DFT (PBEsol) predicts that zinc-blende HgSe (space group F4̄3m) (+2% biaxial strain in the (110) plane) has an elastic strain energy of 5.307 meV atom⁻¹ and a mean in-plane stress (negative in compression) of 1.493 GPa.
r2SCAN+D4 gives GaAs (space group P4₂/mnm) (+3.6% biaxial strain in the (001) plane, other dimensions held) an elastic strain energy of 28.17 meV atom⁻¹ and a mean in-plane stress (negative in compression) of 4.857 GPa.